Simulation summary

Calculations on Bi1 Cl4 La3 O4 (Amm2, #38) with r2SCAN shifted to the HSE06 gap+SOC yield a refractive index n along [100] at λ = 589 nm of 2.15, a refractive index for 589 nm light polarised parallel to the b-axis of 2.14 and a refractive index along the c axis at 589 nm of 2.07. With r2SCAN+rVV10 shifted to the HSE06 gap, we obtain for Ruddlesden-Popper Rb2CdCl4 a refractive index for 589 nm light polarised normal to the c axis of 1.68 and a refractive index along the c axis at 589 nm of 1.69. With r2SCAN+U+rVV10 shifted to the HSE06 gap, we obtain for Cl6 Cs1 W1 (R-3, #148) a refractive index for 589 nm light polarised normal to the c axis of 2.37 and a refractive index along the c axis at 589 nm of 2.48. With r2SCAN shifted to the HSE06 gap, we obtain for beta-NaGaO2 a refractive index n along [100] at λ = 589 nm of 1.69, a refractive index for 589 nm light polarised parallel to the b-axis of 1.69 and a refractive index along the c axis at 589 nm of 1.68. Calculations on N1 O1 Sr1 Y1 (Pbcm, #57) with r2SCAN shifted to the HSE06 gap yield a refractive index n along [100] at λ = 589 nm of 2.19, a refractive index for 589 nm light polarised parallel to the b-axis of 2.27 and a refractive index along the c axis at 589 nm of 2.30. With r2SCAN shifted to the HSE06 gap, we obtain for Ba1 Cu1 La1 S3 (Pnma, #62) a refractive index n along [100] at λ = 589 nm of 2.75, a refractive index for 589 nm light polarised parallel to the b-axis of 2.73 and a refractive index along the c axis at 589 nm of 2.82. Calculations on Sc(SeH)Se (Pmn21) with r2SCAN+rVV10 shifted to the HSE06 gap yield a refractive index n along [100] at λ = 589 nm of 2.81, a refractive index for 589 nm light polarised parallel to the b-axis of 2.55 and a refractive index along the c axis at 589 nm of 3.11. With r2SCAN+rVV10 shifted to the HSE06 gap, we obtain for Cl2 H1 K1 (I4/mcm, #140) a refractive index for 589 nm light polarised normal to the c axis of 1.70 and a refractive index along the c axis at 589 nm of 1.57. Calculations on Pb1 Se4 Tl2 Zr1 (C2/c, #15) with r2SCAN+rVV10 shifted to the HSE06 gap yield a refractive index at 589 nm for light polarized nearly perpendicular to the ab plane of 3.89, a 589 nm refractive index along an indicatrix axis inclined at 5° to a of 4.00 and a refractive index for 589 nm light polarised parallel to the b-axis of 4.04. Calculations on Ba1 O8 P2 Sr2 (R-3m, #166) with r2SCAN shifted to the HSE06 gap yield a refractive index for 589 nm light polarised normal to the c axis of 1.73 and a refractive index along the c axis at 589 nm of 1.74. Calculations on Na2TlMnO4 (P2/m) with r2SCAN+U shifted to the HSE06 gap yield a n (λ = 589 nm, E at 33° to c) of 2.01, a refractive index for 589 nm light polarised parallel to the b-axis of 2.13 and a 589 nm refractive index along an indicatrix axis inclined at 16° to a of 2.33. Calculations on BaCmF5 (C2/c, #15) with r2SCAN shifted to the HSE06 gap yield a 589 nm refractive index along an indicatrix axis inclined at 39° to a of 1.57, a n (λ = 589 nm, E at 42° to c) of 1.58 and a refractive index for 589 nm light polarised parallel to the b-axis of 1.58. With r2SCAN shifted to the HSE06 gap+SOC, we obtain for Bi1 Mg1 Na1 (P4/nmm, #129) a refractive index for 589 nm light polarised normal to the c axis of 3.80 and a refractive index along the c axis at 589 nm of 3.69. With r2SCAN shifted to the HSE06 gap, we obtain for Li8 O6 Pu1 (R-3, #148) a refractive index for 589 nm light polarised normal to the c axis of 1.74 and a refractive index along the c axis at 589 nm of 1.81. Calculations on Ag3 Ca2 Cl8 (C2/m, #12) with r2SCAN+rVV10 shifted to the HSE06 gap yield a refractive index for 589 nm light polarised parallel to the b-axis of 1.26, a n (λ = 589 nm, E at 18° to c) of 1.57 and a 589 nm refractive index along an indicatrix axis inclined at 14° to a of 1.90. With r2SCAN shifted to the HSE06 gap+SOC, we obtain for Po2 Rb3 S2 Ta1 (Fmm2, #42) a refractive index n along [100] at λ = 589 nm of 2.29, a refractive index for 589 nm light polarised parallel to the b-axis of 2.94 and a refractive index along the c axis at 589 nm of 2.52.